Co3TeO6 (space group R3, #146) by r2SCAN+U => C15 0.2 GPa
ZrTi3C2Sb2 (space group P3m1) by DFT-r2SCAN => mean energy of the filled antimony 5s states measured from the Fermi level -10.03 eV, occupation n_5p per Sb atom 3.5, mean energy of the filled antimony 5p states measured from the Fermi level -3.73 eV
Hf2TiRh9 (space group P4/mmm, #123) by DFT-r2SCAN => first-neighbor distance r(Rh–Rh) 2.69 Å, nearest-neighbour Ti–Rh distance 2.69 Å, nearest-neighbour Hf–Rh distance 2.75 Å
Er3CuGeS7 (space group P63, #173) by DFT-r2SCAN => average volume per atom 20.0 Å³/atom
TaNi2Te3 (space group P21/m, #11) by r2SCAN+rVV10 => electric field gradient Vzz at Ta -11.1 ×10²¹ V/m², (Vxx − Vyy)/Vzz at the Ta site 0.03, unsigned quadrupole coupling constant (QCC) of Ta 852 MHz, highest nuclear quadrupole resonance frequency of tantalum 182 MHz
Ni3Pt (space group Cmmm, #65) by DFT-r2SCAN => ωp 5.79 eV, rms band velocity at the Fermi level 3.50 ×10⁵ m/s, λ × ρ0 6.69 ×10⁻¹⁶ Ω m², ħω_p,min 5.38 eV, largest principal value of ωp 6.16 eV, resistivity scaling figure of merit ρλ for the best axis 5.95 ×10⁻¹⁶ Ω m²
Tl2BiFeO6 (space group C2/c, #15) by r2SCAN+U => absolute local spin moment on Fe including SOC 3.98 Bohr magnetons
Pd3AuSn2 (space group P-3m1, #164) by DFT-r2SCAN => occupation n_5p per Sn atom 2.6, mean energy of the filled tin 5p states measured from the Fermi level -3.99 eV